First-principles data

Task: estimate the HSE06 result for the point defect Au<sub>Ge</sub> in orthorhombic germanium(II) selenide.
Answer: distance from the Au atom to its nearest neighbour, Se (charge 0) 2.43 Å, displacement of the Au atom from the lattice site (charge 0) 0.88 Å, distance from the Au atom to its nearest neighbour, Se (charge -1) 2.46 Å, displacement of the Au atom from the lattice site (charge -1) 0.95 Å, distance from the Au atom to its nearest neighbour, Ge (charge -3) 2.51 Å and displacement of the Au atom from the lattice site (charge -3) 0.82 Å